Simulation summary

According to r²SCAN, Zr<sub>3</sub>Co<sub>2</sub>Au<sub>3</sub> in P-62m, hexagonal has an E<sub>f</sub> of -0.48 eV atom⁻¹.
At the r2SCAN+U level, KEuMnO<sub>3</sub> in Cmcm, orthorhombic shows an E<sub>f</sub> of -2.28 eV atom⁻¹.
According to r2SCAN+rVV10, C<sub>2</sub>H<sub>6</sub>KNO<sub>4</sub>S<sub>2</sub> in P2<sub>1</sub>/c, monoclinic has an E<sub>f</sub> of -0.73 eV atom⁻¹.
At the r²SCAN level, TaFeRuZn in F-43m, cubic shows an E<sub>f</sub> of -0.14 eV atom⁻¹.
According to r²SCAN, LaCu3Ga2 in P63/mmc has an E<sub>f</sub> of -0.35 eV atom⁻¹.
According to r²SCAN, Rb<sub>3</sub>BaPu<sub>2</sub>O<sub>9</sub> in Cm, monoclinic has an E<sub>f</sub> of -2.49 eV atom⁻¹.
According to r²SCAN, MgRh<sub>8</sub> in I4/mmm, tetragonal has an E<sub>f</sub> of -0.06 eV atom⁻¹.
At the r²SCAN level, CoHf2N2 in I4/mmm shows an E<sub>f</sub> of -1.55 eV atom⁻¹.
At the r²SCAN level, MnCo3Ga2 in P-3m1 shows an E<sub>f</sub> of -0.22 eV atom⁻¹.
According to r2SCAN+rVV10, Ba<sub>2</sub>CuZrS<sub>5</sub> in Cmc2<sub>1</sub>, orthorhombic has an E<sub>f</sub> of -1.76 eV atom⁻¹.
At the r²SCAN level, Ce<sub>4</sub>ON<sub>3</sub> in Cmmm, orthorhombic shows an E<sub>f</sub> of -2.08 eV atom⁻¹.
At the r²SCAN level, Ni<sub>2</sub>Cu<sub>5</sub>Zn<sub>2</sub> in Cm, monoclinic shows an E<sub>f</sub> of -0.07 eV atom⁻¹.
At the r2SCAN+rVV10 level, CuSnSbSe<sub>3</sub> in P2<sub>1</sub>/m, monoclinic shows an E<sub>f</sub> of -0.26 eV atom⁻¹.
At the r²SCAN level, K8Rh3O8 in C2/m shows an E<sub>f</sub> of -1.20 eV atom⁻¹.
According to r²SCAN, La<sub>2</sub>Zn in C2/m, monoclinic has an E<sub>f</sub> of -0.18 eV atom⁻¹.
According to r2SCAN+rVV10, Rb<sub>3</sub>CeHo<sub>3</sub>Se<sub>8</sub> in R-3m, rhombohedral has an E<sub>f</sub> of -1.99 eV atom⁻¹.
According to r2SCAN+rVV10, InNdCs₂Cl₆ in P2₁/c has an E<sub>f</sub> of -2.23 eV atom⁻¹.
According to r²SCAN, ZrTiCo<sub>2</sub>Sb<sub>2</sub> in Pm, monoclinic has an E<sub>f</sub> of -0.70 eV atom⁻¹.
According to r2SCAN+rVV10, Fr<sub>3</sub>Cu<sub>2</sub>Br<sub>7</sub> in I4/mmm, tetragonal has an E<sub>f</sub> of -1.21 eV atom⁻¹.
According to r²SCAN, La<sub>3</sub>Mg<sub>3</sub>Ir<sub>2</sub>Pt in P-62m, hexagonal has an E<sub>f</sub> of -0.77 eV atom⁻¹.
At the r²SCAN level, CaMnZnH<sub>6</sub> in P6<sub>3</sub>/mmc, hexagonal shows an E<sub>f</sub> of -0.21 eV atom⁻¹.
According to r²SCAN, Ce<sub>2</sub>Ni<sub>12</sub>P<sub>7</sub> in P-6, hexagonal has an E<sub>f</sub> of -0.78 eV atom⁻¹.
According to r²SCAN, Au<sub>6</sub>ZnSn<sub>2</sub> in Cmmm, orthorhombic has an E<sub>f</sub> of -0.03 eV atom⁻¹.
At the r²SCAN level, Ca<sub>3</sub>GaGe<sub>2</sub> in Pnma, orthorhombic shows an E<sub>f</sub> of -0.66 eV atom⁻¹.